According to r2SCAN, AgCuPdSn (space group R3m) (at 9 GPa) has a change in volume of -6.070 %.
At the r2SCAN level, wurtzite indium nitride (space group #186) (-4.5% biaxial strain parallel to (10-10), zero out-of-plane strain) shows an energy relative to the unstrained cell of 69.86 meV/atom and a mean in-plane stress, positive in tension of -16.99 GPa.
At the PBE+U level, magnesium vanadium iron oxide (Mg2VFeO5) (space group #5) shows a volume of 10.9 Å³/atom.
According to PBEsol, YAgSb2 (space group P4/nmm) has a volume of 23.5 Å³/atom.
At the PBEsol level, chalcopyrite ZnSnP2 (space group I-42d) (+2.4% biaxial strain in the (100) plane) shows a volume of 22.8 Å³/atom.
At the PET-OMat-S (machine-learned potential) level, barium strontium hafnium oxide (BaSrHf2O6) (space group #123) (+2.4% [110]/[001] shear strain) shows an energy relative to the unstrained cell of 2.198 meV/atom and a shear stress of 2.021 GPa.
At the r2SCAN level, Cd1 S1 Sn1 Te1 (space group #160) shows a volume of 26.5 Å³/atom.
At the PBE level, cadmium mercury sulfide (Cd2HgS3) (space group #156) (-1% equibiaxial strain in (0001)) (remark: without LO-TO splitting) shows a highest zone-center phonon of 280 cm-1.
According to PBEsol, SnSi5 (space group I-4m2) (remark: without LO-TO splitting) has a highest zone-center phonon of 475 cm-1.
At the WC level, HfTi2SnO8 (space group Imm2) shows an electron effective mass of 0.67 m_e.
According to PBEsol, tin mercury sulfide (SnHgS2) (space group #166) has a theoretical band gap of 0.00 eV.
According to HSE06, LaTaO4 (space group P-4m2) has a theoretical smallest direct gap of 4.117 eV.
According to PET-OMat-S (machine-learned potential), the Ni-Li-Al compound Ni12LiAl3 (space group #123) has a formation energy of -0.31 eV/atom.
According to PW91, ordered Si0.5Ge0.5 (space group #44) (+0.8% uniaxial deformation along [100]) has a hole mass (harmonic mean over directions) of 0.150 m_e.
At the PET-MAD-S 1.6 (machine-learned potential) level, Al2NP (space group P-4m2) (on the lattice of Ga2NP) shows an elastic constant C44 of 90.14 GPa, a Poisson's ratio (Hill average) of 0.246, a longitudinal speed of sound in a polycrystal of 8.764 km/s, a transverse speed of sound in a polycrystal of 5.088 km/s and an elastic Debye temperature of 676.5 K.
At the PBEsol level, Cd1 Hg1 S1 Te1 (space group #156) shows a shear modulus (Hill average) of 12.92 GPa, a Young's modulus (Hill average) of 35.53 GPa, an elastic constant C11 of 64.47 GPa, an elastic constant C12 of 40.18 GPa, an elastic constant C13 of 34.19 GPa and an elastic constant C33 of 82.95 GPa.